Calculated properties

We ran r2SCAN on AlCsO2 (Fd-3m, #227) and found that its mass density is 4.75 g/cc, its E_hull (compound itself excluded from the hull) is -161 meV per atom and its cohesive energy per atom is 5.26 eV atom⁻¹.

We ran r2SCAN on B2CoFe2 (P4/mbm, #127) and found that its mass density is 7.38 g/cc, its E_hull (compound itself excluded from the hull) is 25 meV per atom, its cohesive energy per atom is 5.51 eV atom⁻¹ and its density of states at the Fermi level is 0.51 per eV per atom.

When Ag2MgScF7 (Imm2) is calculated with r2SCAN, the mass density is 4.59 g/cc, the E_hull (compound itself excluded from the hull) is 8 meV per atom and the cohesive energy per atom is 4.62 eV atom⁻¹.

We ran r2SCAN on AsGaO4 (C2221, #20) and found that its mass density is 3.90 g/cc, its E_hull (compound itself excluded from the hull) is 13 meV per atom and its cohesive energy per atom is 4.48 eV atom⁻¹. Experimentally, AsGaO4 (hexagonal, P3121) has a density of 4.2 g/cm³.

When TiVO3 (R-3) is calculated with r2SCAN, the mass density is 4.74 g/cc, the E_hull (compound itself excluded from the hull) is -29 meV per atom and the cohesive energy per atom is 6.56 eV atom⁻¹.

When CdI2-type Se2Zr is calculated with r2SCAN, the mass density is 5.13 g/cc and the cohesive energy per atom is 5.16 eV atom⁻¹. Experiment gives it a density of 5.47 g/cm³ and a cohesive energy of 5.09 eV per atom (heats of formation).

When NaO3PbRb (Cmcm, #63) is calculated with r2SCAN+rVV10, the mass density is 5.80 g/cc, the E_hull (compound itself excluded from the hull) is 49 meV per atom and the cohesive energy per atom is 3.67 eV atom⁻¹.

We ran r2SCAN on Cs3IrO4 (I4/mmm, #139) and found that its mass density is 5.94 g/cc, its E_hull (compound itself excluded from the hull) is -49 meV per atom and its cohesive energy per atom is 3.93 eV atom⁻¹.

We ran r2SCAN+rVV10 on Ga2GeTe (I-42d, #122) and found that its mass density is 5.39 g/cc, its E_hull (compound itself excluded from the hull) is -15 meV per atom and its cohesive energy per atom is 3.38 eV atom⁻¹.

When KIrP (Cmce) is calculated with r2SCAN+rVV10, the mass density is 5.89 g/cc, the E_hull (compound itself excluded from the hull) is -17 meV per atom, the cohesive energy per atom is 4.63 eV atom⁻¹ and the density of states at the Fermi level is 0.20 per eV per atom.

When LiY6S8 (Fm-3m) is calculated with r2SCAN, the mass density is 4.00 g/cc, the E_hull (compound itself excluded from the hull) is 14 meV per atom, the cohesive energy per atom is 5.62 eV atom⁻¹ and the density of states at the Fermi level is 0.17 per eV per atom.

When Sc5Si2Te2 (Cmce, #64) is calculated with r2SCAN, the mass density is 4.61 g/cc, the E_hull (compound itself excluded from the hull) is 1 meV per atom, the cohesive energy per atom is 4.84 eV atom⁻¹ and the density of states at the Fermi level is 0.61 per eV per atom.

When AlCd2CuTe4 (I-42m, #121) is calculated with r2SCAN+rVV10, the mass density is 5.60 g/cc, the E_hull (compound itself excluded from the hull) is 14 meV per atom and the cohesive energy per atom is 3.01 eV atom⁻¹.

When KO3 (I4/mcm, #140) is calculated with r2SCAN, the mass density is 2.21 g/cc, the E_hull (compound itself excluded from the hull) is 53 meV per atom and the cohesive energy per atom is 2.99 eV atom⁻¹.

We ran r2SCAN+rVV10 on K2Te2Zn (P-4m2, #115) and found that its mass density is 4.07 g/cc, its E_hull (compound itself excluded from the hull) is 101 meV per atom and its cohesive energy per atom is 2.64 eV atom⁻¹.

When BaAg2Cl6 (Immm) is calculated with r2SCAN+rVV10, the mass density is 4.01 g/cc, the E_hull (compound itself excluded from the hull) is 22 meV per atom, the cohesive energy per atom is 3.20 eV atom⁻¹ and the density of states at the Fermi level is 0.33 per eV per atom.

We ran r2SCAN on MgZn3O4 (I4/mmm) and found that its mass density is 6.13 g/cc, its E_hull (compound itself excluded from the hull) is 73 meV per atom and its cohesive energy per atom is 4.07 eV atom⁻¹.

When KN2V (Fd-3m, #227) is calculated with r2SCAN, the mass density is 2.84 g/cc and the cohesive energy per atom is 4.68 eV atom⁻¹.

When V12FeGe3 (Pmmm) is calculated with r2SCAN, the mass density is 7.03 g/cc, the E_hull (compound itself excluded from the hull) is 7 meV per atom, the cohesive energy per atom is 4.83 eV atom⁻¹ and the density of states at the Fermi level is 0.99 per eV per atom.

When Ba2BiSn2 (Cmmm, #65) is calculated with r2SCAN, the mass density is 6.47 g/cc, the E_hull (compound itself excluded from the hull) is 45 meV per atom, the cohesive energy per atom is 3.39 eV atom⁻¹ and the density of states at the Fermi level is 0.32 per eV per atom.

When O6OsSr2Y (P21/c, #14) is calculated with r2SCAN, the mass density is 6.63 g/cc, the E_hull (compound itself excluded from the hull) is -56 meV per atom and the cohesive energy per atom is 6.04 eV atom⁻¹.

We ran r2SCAN+U on CdFe(SO4)2 (C2/m) and found that its mass density is 4.04 g/cc and its E_hull (compound itself excluded from the hull) is -2 meV per atom.

We ran r2SCAN on Li3Ca2Ni3N3 (P2/m) and found that its mass density is 3.59 g/cc, its E_hull (compound itself excluded from the hull) is 43 meV per atom, its cohesive energy per atom is 3.92 eV atom⁻¹ and its density of states at the Fermi level is 0.17 per eV per atom.

When delta′-NTi2 is calculated with r2SCAN, the mass density is 4.83 g/cc, the E_hull (compound itself excluded from the hull) is 16 meV per atom, the cohesive energy per atom is 6.16 eV atom⁻¹ and the density of states at the Fermi level is 0.41 per eV per atom. Experiment gives NTi2 (P42/mnm) a density of 4.91 g/cm³ (X-ray density).

When Co3FeNi3 (P63/m, #176) is calculated with r2SCAN, the mass density is 9.05 g/cc, the E_hull (compound itself excluded from the hull) is 30 meV per atom, the cohesive energy per atom is 4.74 eV atom⁻¹ and the density of states at the Fermi level is 0.58 per eV per atom.

When Cu2SSe2Sn (Cc, #9) is calculated with r2SCAN, the mass density is 5.45 g/cc, the E_hull (compound itself excluded from the hull) is 32 meV per atom, the cohesive energy per atom is 3.52 eV atom⁻¹ and the density of states at the Fermi level is 0.01 per eV per atom.

We ran r2SCAN on CrB-type NbB (Cmcm) and found that its mass density is 7.54 g/cc, its E_hull (compound itself excluded from the hull) is -49 meV per atom, its cohesive energy per atom is 7.14 eV atom⁻¹ and its density of states at the Fermi level is 0.23 per eV per atom. When it is measured, the density is 7.5 g/cm³ (theoretical (X-ray) density).

When Na4O6 (R3c, #161) is calculated with r2SCAN, the mass density is 2.65 g/cc, the E_hull (compound itself excluded from the hull) is 6 meV per atom and the cohesive energy per atom is 3.12 eV atom⁻¹.

We ran r2SCAN+rVV10 on As2CaCd2 (P-3m1, #164) and found that its mass density is 5.78 g/cc, its E_hull (compound itself excluded from the hull) is -87 meV per atom and its cohesive energy per atom is 2.94 eV atom⁻¹. Experimentally, it has a density of 5.74 g/cm³ (CaAl2Si2 type, X-ray density, X-ray diffraction).

When GaNi3Ta2 (P63/mmc, #194) is calculated with r2SCAN, the mass density is 12.73 g/cc, the E_hull (compound itself excluded from the hull) is 32 meV per atom, the cohesive energy per atom is 5.79 eV atom⁻¹ and the density of states at the Fermi level is 0.97 per eV per atom.

When Y4AsS3 (I4/mmm) is calculated with r2SCAN, the mass density is 4.96 g/cc, the E_hull (compound itself excluded from the hull) is -1 meV per atom, the cohesive energy per atom is 5.70 eV atom⁻¹ and the density of states at the Fermi level is 0.41 per eV per atom.

We ran r2SCAN on Au2Ga2Zn (P63/mmc, #194) and found that its mass density is 10.71 g/cc, its E_hull (compound itself excluded from the hull) is 37 meV per atom, its cohesive energy per atom is 2.99 eV atom⁻¹ and its density of states at the Fermi level is 0.32 per eV per atom.